Calculated properties

With HSE06+SOC, we obtain for electrons in CaLa2Te4 in I-42d a peak thermoelectric power factor per relaxation time at 300 K for a thermopower magnitude of 100 μV/K or more of 14 ×10¹⁰ W/(m K² s).
With r2SCAN+SOC, we obtain for electrons in PbSn3Te4 in Cmmm (remark: The undoped crystal's own electrons and holes change the coefficient by 10 μV/K or more up to 10¹⁹ per cm³ at 300 K, up to 10¹⁹ at 600 K and up to 10²⁰ at 900 K, and the second set's often at heavier doping and lower temperature too. Those values, of which some even have their sign reversed, hang on the gap, and on giving electrons and holes the same relaxation time. r2SCAN usually makes a gap too narrow. HSE06 gives these bands a gap of 0.05 eV) a peak thermoelectric power factor per relaxation time at 300 K for a thermopower magnitude of 100 μV/K or more of 3.4 ×10¹⁰ W/(m K² s) and a peak thermoelectric power factor per relaxation time at 600 K for a thermopower magnitude of 100 μV/K or more of 70 ×10¹⁰ W/(m K² s).
With HSE06+SOC, we obtain for mobile holes (h⁺) in CaNbO4 in P-1, No. 2 (remark: The holes are so heavy that they may hop rather than move in bands, which the calculation assumes) a maximum S²σ/τ at 300 K of 13 ×10¹⁰ W/(m K² s), a maximum S²σ/τ at 600 K of 9.8 ×10¹⁰ W/(m K² s) and a maximum S²σ/τ at 900 K of 7.3 ×10¹⁰ W/(m K² s).
With r2SCAN+SOC, we obtain for mobile holes (h⁺) in La3PdGa5O14 in P321, No. 150 (remark: The holes are so heavy that they may hop rather than move in bands, which the calculation assumes) a maximum S²σ/τ at 300 K of 12 ×10¹⁰ W/(m K² s), a maximum S²σ/τ at 600 K of 15 ×10¹⁰ W/(m K² s) and a maximum S²σ/τ at 900 K of 16 ×10¹⁰ W/(m K² s).
Calculations on mobile holes (h⁺) in Mg2SnSiP4 in I-4, No. 82 with r2SCAN+SOC yield a maximum S²σ/τ at 300 K of 28 ×10¹⁰ W/(m K² s), a maximum S²σ/τ at 600 K of 63 ×10¹⁰ W/(m K² s) and a maximum S²σ/τ at 900 K of 78 ×10¹⁰ W/(m K² s).
With r2SCAN+SOC, we obtain for mobile holes (h⁺) in LuNbO4 in C2/m, No. 12 (remark: The holes are so heavy that they may hop rather than move in bands, which the calculation assumes) a maximum S²σ/τ at 300 K of 11 ×10¹⁰ W/(m K² s), a maximum S²σ/τ at 600 K of 12 ×10¹⁰ W/(m K² s) and a maximum S²σ/τ at 900 K of 12 ×10¹⁰ W/(m K² s).
With r2SCAN+SOC, we obtain for mobile holes (h⁺) in BaGaSnH in P3m1, No. 156 (remark: The undoped crystal's own electrons and holes change the coefficient by 10 μV/K or more up to 10¹⁸ per cm³ at 600 K and up to 10¹⁹ at 900 K, and the second set's often at heavier doping and lower temperature too. Those values hang on the gap, and on giving electrons and holes the same relaxation time. r2SCAN usually makes a gap too narrow. HSE06 gives these bands a gap of 0.69 eV) a peak thermoelectric power factor per relaxation time at 300 K for a thermopower magnitude of 100 μV/K or more of 2.0 ×10¹⁰ W/(m K² s), a peak thermoelectric power factor per relaxation time at 600 K for a thermopower magnitude of 100 μV/K or more of 11 ×10¹⁰ W/(m K² s) and a peak thermoelectric power factor per relaxation time at 900 K for a thermopower magnitude of 100 μV/K or more of 31 ×10¹⁰ W/(m K² s).
Calculations on mobile holes (h⁺) in Ge2OF5 in C2/m, No. 12 with HSE06+SOC yield a maximum S²σ/τ at 300 K of 20 ×10¹⁰ W/(m K² s), a maximum S²σ/τ at 600 K of 28 ×10¹⁰ W/(m K² s) and a maximum S²σ/τ at 900 K of 31 ×10¹⁰ W/(m K² s).